DFT results

We ran LDA on Pca2₁ HfO$_2$ with La on 6.25% and W on 3.12% of the cation sites (σ = 0, one Hf$_{29}$La$_2$WO$_{64}$ SQS supercell, coherent polarization reversal with polar/spacer layer exchange) (remark: not checked against measurements) and found that its energy of the polarization-reversed state with respect to the starting state, for a fixed dopant arrangement is 2.0 meV per formula unit and its half the switched polarization along c is 54.8 μC cm⁻².
When C at the O position (C$_\text{O}$) in baddeleyite-type hafnium oxide (O site surrounded by 4 Hf atoms averaging 2.20 Å away, m$_{tot}$(q = -1) = 1 μB, m$_{tot}$(q = -2) = 0 μB) is calculated with DD-r2SCAN (remark: one charge is never the lowest (negative U); the host also self-traps holes; such values missed their lab check), the vertical emission energy for recombination of a valence band hole with the defect in charge state -2 is 2.52 eV and the optical ionization energy (vertical) for hole detrapping from charge -1 is 4.54 eV.
We ran r2SCAN on germanium-doped P6₃mc GaN with 2.08% substitution on the nitrogen sublattice (9.2×10²⁰ dopant atoms/cm³) (periodic neutral impurities, r2SCAN lattice of the undoped host, spin-orbit coupling neglected) (remark: not checked against measurements; one dopant per cell can't show mixed charge states) and found that its number of free charge carriers in the host bands per impurity atom is 0.00.
We ran r2SCAN+rVV10 on the etch step (*Ge)2SiF2 + F2(g) → (*Ge)SiF3 + *GeF (F2 breaking the Si-Ge back bond; once the site has reacted with 1 F2; Ge in place of two of the site's Si neighbours) on Si(100)-(2×1), with one F on each dimer atom (1.18 nm² cell) and found that its zero-point vibrational energy correction to the adsorption energy before reaction is 0.02 eV and its zero-point energy correction to the reaction energy, from separated reactants to product is 0.07 eV.
We ran r2SCAN+rVV10 on HCl-treated ZnO(10$\bar{1}$0) (wurtzite, bare before treatment, 1.5 molecules adsorbed per nm²) (surface area of 1.34 nm² per cell) (remark: from a provisional projection) and found that its mean Cl-Zn ICOHP for added chlorine bonded to 1 Zn is -2.50 eV and its mean ICOBI per Cl–Zn bond, added Cl with 1 Zn neighbours is 0.37.
When 4-atom Rh cluster on the Cu(111) surface (adsorption only, no surface reaction) is calculated with RPBE (remark: the same calculation in r2SCAN+rVV10 missed its lab check), the energy of the heaped or upright form less the flat-lying form is 1.12 eV.
When the fourth transition state in the aqueous cleavage of the Zr-O bond of Zr(OH)3-OZr(OH)3 (a cluster model of ZrO2) by HF2⁻ with NH4⁺ (3 further explicit waters, etchant at 1 mol/L, its parts already together, a path on which the metal first binds the new group; at this point: Zr-O breaks) is calculated with ωB97M-V/SMD//B3LYP-D4, the bond order (Wiberg) of the Zr–O linkage to the departing fragment is 0.05, the IAO-derived charge of the zirconium center is 1.84 e and the IAO charge on the leaving O is -0.85 e.
We ran r2SCAN-D4//ωB97X-D3(BJ) on the gas-phase ion-pair formation e⁻ + PhOMe → C7H7O⁺ (SMILES [CH2]Oc1ccccc1) + H⁻ + e⁻ (parent molecule: anisole) (remark: not checked against measurements) and found that its thermochemical threshold E$_{th}$(0 K) is 10.26 eV.
We ran transition-state theory on r2SCAN-D4//PBE0-D3(BJ) on the gas-phase reaction SeHPh → Se + C6H6 (remark: not checked against measurements; the program warned about an electronic state; the products need a change of spin) and found that its log10 of the high-pressure-limit rate constant in s⁻¹ at 200 °C is -8.4, its log10 of the high-pressure-limit rate constant in s⁻¹ at 300 °C is -4.7 and its log10 of the high-pressure-limit rate constant in s⁻¹ at 400 °C is -2.1.
When a Cl atom (bonded to Ti) of intact adsorbed TiCl4 on clean Ir(111) surface (coverage 0.98 × 10¹⁴ cm⁻²) is calculated with PBEsol ΔSCF on r2SCAN+rVV10 geometries (remark: its lab check passed, but had no case like this), the binding energy of the Cl 2p3/2 photoemission line (zero at the Fermi level, calibrated using one measured line) is 197.81 eV.
We ran ωB97M-V//ωB97X-D3(BJ) on the gas-phase dissociation SbOCl → SbO + Cl (remark: not checked against measurements) and found that its bond dissociation energy (BDE) at 0 K is 3.40 eV.
We ran r2SCAN+rVV10 on a single Ru adatom at a B step (with a triangular microfacet) of Pt(111) (remark: the slab's magnetism may be an artefact) and found that its ΔE(terrace → step foot) is -1.024 eV.